According to HISS, interstitial tantalum in α-Al2O3 (space group R-3c, #167) (M_tot = 2 μ_B at q = -1, M_tot = 1 μ_B at q = -2, metastable state at q = -2) (remark: one charge is never the lowest (negative U); the spin is unsure; such values missed their lab check) has an emission width at 0 K (hole capture at charge -2) of 0.67 eV.
According to HSE06 ΔSCF, an Al atom (bonded to 3 O at 1.78 to 1.83 Å and 1 Al at 2.66 Å; 1.5 Å from the defect's centre; 4.7 Å into the amorphous Al2O3 from the interface) at an O vacancy (charge 0; 5.1 Å into the amorphous Al2O3 from the interface) in a stack of amorphous HfO2 on an amorphous Al2O3 substrate (remark: atoms' shifts narrowly missed their lab check; one small model of the interface; the frozen core made Al's shifts 12% off in test molecules) has a core-level Al 2p binding-energy shift (relative to the same atom without the defect) of -0.93 eV.
According to HISS + one-dimensional multiphonon theory with HSE06 coupling, a defect pair of arsenic at the silicon position and carbon at the oxygen position in alpha-quartz SiO2 (net spin moment: 0 μB for charge +1, 1 μB for charge 0) (remark: it has rearranged away from the named sites; the same atoms are lower as another defect; depends on where the coupling is taken; such values missed their lab check badly, and real capture can be far faster) has a direct multiphonon capture cross-section at 300 K (hole capture at charge 0) of 2.5e-23 cm².
According to DD-PBE0 on HSE06 geometries, a defect pair of aluminum at the indium position and molybdenum at the indium position in bixbyite In2O3 (charge +2, spin 1/2, on the In site with 6 O at a mean 2.18 Å and the In site with 6 O at a mean 2.19 Å, about C1 symmetry, nucleus: O with 1 Mo at 1.94 Å and 3 In at 2.23 to 2.35 Å, 1.94 Å from the atom with the most spin) has an isotropic ¹⁷O hyperfine coupling a of -2.75 MHz, an axial ¹⁷O hyperfine coupling b (A∥ = a + 2b) of -8.24 MHz, a quadrupole coupling eQVzz/h of ¹⁷O of 1.90 MHz and a net spin on the atom (in its Voronoi cell) of 0.053 electrons.
At the RPBE on r2SCAN geometries level, Bi on W's site in amorphous W50Si20N30 (mean over sites) (remark: not checked against measurements; a learned potential made the glass; other atoms move most in some hops; some hops differ from the host atom's; only 1 site gave a value; sites were chosen for an easy hop of the host's atom) shows an activation energy of the vacancy hop relative to W's own (barrier difference less binding) of -2.75 eV.
According to r2SCAN, an O atom (bonded to 2 In, 1 Ga and 1 Zn; 2.90 Å from the defect) at an O vacancy holding two H (charge 0; as two H on metals; the missing O was bonded to 1 In, 2 Ga and 1 Zn; nearest metals Ga at 1.7 Å, Zn at 1.8 Å, In at 2.2 Å, Ga at 3.1 Å and In at 3.7 Å) in a-InGaZnO (In:Ga:Zn = 2:1:1) (remark: not checked against measurements; a learned potential made the glass; with the core hole its sign may differ) has an initial-state O 1s binding-energy shift (relative to its element's mean in the defect-free film) of 0.35 eV and an initial-state O 1s binding-energy shift (relative to the same atom without the defect) of 0.30 eV.
According to PBEsol on r2SCAN+rVV10 geometries, a ferroelectric Pca2_1 ZrO2(001) film sandwiched between W(110) electrodes under short-circuit conditions (t = 8 cation planes, W (bcc) strained to film, abrupt, single-domain, P relative to Fm-3m fluorite) (remark: the same calculation in r2SCAN+rVV10 missed its lab check; includes any change in the interface's bonding) has a change in the electron barrier on polarization switching (pointing away from the electrode minus toward it) of -0.32 eV.
According to rev-vdW-DF2//r2SCAN+rVV10, the reaction Bi (adatom) + P (top layer) → Bi (top layer) + P (adatom) (incorporation of an adatom) on GaP(110) clean surface (surface supercell of 1.25 nm²) (remark: not checked against measurements) has an incorporation energy (negative if favourable) of 0.75 eV.